Calculated properties

compound & space group & case & method & remark & result \\
\hline
monoclinic Ga$_2$O$_3$ & - & pair made of sulfur substituting for oxygen and lithium substituting for gallium, charge -1, spin 1/2, on the Ga site with 4 O at a mean 1.84 Å and the O site with 3 Ga at a mean 1.91 Å, about Cs symmetry & DD-PBE0 on HSE06 geometries & this charge is never the stable one & net spin on all the Ga atoms 0.00 electrons; net spin on all the Li atoms 0.01 electrons; net spin on all the O atoms 0.24 electrons; net spin on all the S atoms 0.75 electrons \\
ZnGaInO$_4$ & P2/m & nitrogen interstitial defect, Ga and Zn ordered in rows, charge 0, spin 1/2, about Cs symmetry & PBEsol on HSE06 geometries & - & net spin on all the Ga atoms 0.00 electrons; net spin on all the In atoms 0.02 electrons; net spin on all the N atoms 0.69 electrons; net spin on all the O atoms 0.28 electrons; net spin on all the Zn atoms 0.01 electrons \\
wurtzite GaN & P63mc & Mn on Ga's site next to P on N's site, charge +2, spin 1, about C3v symmetry & DD-PBE0 on HSE06 geometries & - & net spin on all the Ga atoms 0.10 electrons; net spin on all the Mn atoms 2.19 electrons; net spin on all the N atoms -0.19 electrons; net spin on all the P atoms -0.09 electrons \\